Relaxed structures from a DFT study of the aqueous cleavage of the Ge-Ge bond of Ge(OGeH3)3-GeH3 (a cluster model of germanium under its native oxide) by HF2⁻; 3 further explicit waters

They can include metastable forms and fragments. Learned potentials proposed many of the starting structures.

The reactants' complex (2 F, 5 Ge, 19 H and 6 O atoms, charge -1, singlet), relaxed in B3LYP-D4 in a continuum of water:
32
pbc="F F F"
Ge -2.224 1.874 2.852
O -2.008 0.593 1.58
Ge -0.498 -0.035 0.857
O -0.229 1.013 -0.594
Ge -1.309 2.399 -1.109
O -0.947 -1.642 0.211
Ge -2.372 -2.066 -0.847
Ge 1.455 -0.186 2.298
F 4.005 -0.333 -1.235
F 2.619 -1.983 -2.027
O 1.237 -3.323 -0.114
O 2.448 1.879 -0.687
O 0.451 -0.547 -2.844
H -3.375 2.753 2.343
H -0.905 2.653 2.978
H -2.586 1.141 4.154
H -2.697 1.828 -1.428
H -0.598 2.949 -2.353
H -1.349 3.411 0.044
H -3.504 -2.51 0.093
H -2.756 -0.822 -1.66
H -1.863 -3.216 -1.726
H 1.769 1.226 2.81
H 2.621 -0.754 1.482
H 1.088 -1.119 3.462
H 3.365 -1.118 -1.606
H 0.452 -2.746 0.019
H 1.761 -2.858 -0.802
H 1.523 1.553 -0.665
H 2.99 1.086 -0.875
H 0.213 -0.014 -2.056
H 1.222 -1.082 -2.556

The products' complex (2 F, 5 Ge, 19 H and 6 O atoms, charge -1, singlet), relaxed in B3LYP-D4 in a continuum of water:
32
pbc="F F F"
Ge -2.578 -0.101 2.57
O -1.998 -0.472 0.888
Ge -0.753 0.433 -0.007
O 0.988 0.084 0.221
Ge 2.016 0.71 1.59
O -1.213 1.679 -1.206
Ge -1.653 3.403 -0.807
Ge 0.691 -3.279 1.483
F -0.685 1.741 1.362
F -0.831 -0.855 -1.359
O 0.637 1.621 -3.323
O 2.423 -0.207 -2.101
O 0.855 -2.495 -2.664
H -3.534 -1.272 2.858
H -1.386 -0.103 3.539
H -3.327 1.241 2.566
H 1.354 0.351 2.926
H 2.214 2.223 1.412
H 3.334 -0.056 1.386
H -0.407 4.138 -0.29
H -2.806 3.403 0.207
H -2.1 3.952 -2.173
H 2.047 -2.878 0.881
H -0.371 -3.349 0.375
H 0.27 -2.253 2.546
H 0.186 -1.949 -2.194
H -0.046 1.654 -2.618
H 1.954 -0.092 -1.239
H 1.309 1.001 -2.963
H 2.055 -1.052 -2.434
H 0.531 -2.556 -3.575
H 0.823 -4.666 2.144

An intermediate (2 F, 5 Ge, 19 H and 6 O atoms, charge -1, singlet), relaxed in B3LYP-D4 in a continuum of water:
32
pbc="F F F"
Ge -2.46 -1.033 -1.52
O -0.654 -1.103 -1.371
Ge 0.414 0.31 -0.584
O -1.099 0.979 0.162
Ge -1.519 2.747 0.189
O 1.284 -0.941 0.395
Ge 3.042 -0.856 0.846
Ge 1.287 1.116 -2.703
F 1.421 1.686 0.444
F 0.479 -3.023 -2.196
O 0.756 1.393 3.097
O -1.527 -0.253 2.575
O -0.298 -2.642 1.745
H -2.797 -2.212 -2.456
H -2.861 0.307 -2.158
H -3.101 -1.234 -0.138
H -3.047 2.772 0.016
H -0.799 3.426 -0.987
H -1.094 3.33 1.544
H 3.791 -0.136 -0.287
H 3.458 -2.333 0.955
H 3.191 -0.133 2.192
H 0.093 1.506 -3.595
H 2.22 2.327 -2.531
H 2.056 -0.036 -3.378
H -0.026 -2.174 -1.828
H -0.021 0.799 3.028
H 1.026 1.528 2.163
H -1.171 -1.151 2.391
H -1.478 0.189 1.693
H 0.303 -2.068 1.199
H -0.866 -3.089 1.099

An intermediate (2 F, 5 Ge, 19 H and 6 O atoms, charge -1, singlet), relaxed in B3LYP-D4 in a continuum of water:
32
pbc="F F F"
Ge 0.817 1.628 2.612
O 0.095 1.279 0.953
Ge 0.856 1.122 -0.621
O 2.58 0.885 -0.643
Ge 3.781 -0.178 0.243
O -0.09 0.09 -1.671
Ge 0.359 -1.465 -2.546
Ge 0.139 -2.516 1.305
F -3.495 2.521 -0.797
F 0.665 2.724 -1.352
O -2.604 1.139 0.922
O -2.917 -1.461 0.336
O -2.223 1.37 -2.988
H 1.036 0.262 3.271
H 2.119 2.403 2.376
H -0.275 2.461 3.29
H 5.095 0.588 0.026
H 3.774 -1.545 -0.451
H 3.366 -0.241 1.716
H -0.445 -2.572 -1.857
H 1.875 -1.644 -2.427
H -0.105 -1.2 -3.985
H 1.161 -1.563 0.525
H 0.986 -2.511 2.666
H 0.806 -3.866 0.75
H -2.714 1.808 -2.265
H -2.773 0.178 0.711
H -1.616 1.223 0.941
H -3.616 -1.902 0.843
H -2.066 -1.853 0.685
H -3.097 1.908 -0.035
H -1.474 0.931 -2.532

An intermediate (2 F, 5 Ge, 19 H and 6 O atoms, charge -1, singlet), relaxed in B3LYP-D4 in a continuum of water:
32
pbc="F F F"
Ge 2.406 -2.753 -0.584
O 1.534 -1.267 -1.139
Ge 0.098 -0.525 -0.363
O 0.464 0.15 1.271
Ge 1.872 1.228 1.674
O 0.702 1.214 -1.212
Ge 1.967 1.397 -2.521
Ge -2.089 -0.512 -1.43
F -0.714 3.072 -0.735
F -0.354 -2.229 0.492
O -2.494 -2.256 2.102
O -1.861 0.449 2.643
O -2.759 2.427 0.83
H 1.595 -3.998 -0.979
H 3.736 -2.688 -1.355
H 2.633 -2.671 0.935
H 3.085 0.782 0.847
H 2.082 0.982 3.178
H 1.482 2.687 1.394
H 1.848 2.872 -2.939
H 3.332 1.083 -1.9
H 1.596 0.443 -3.663
H -2.112 -1.728 -2.376
H -2.3 0.777 -2.238
H -3.189 -0.672 -0.371
H -0.973 0.378 2.214
H -3.267 -2.32 1.521
H 0.067 2.072 -1.012
H -1.72 -2.295 1.491
H -2.231 -0.452 2.519
H -2.465 1.718 1.443
H -1.973 2.635 0.264
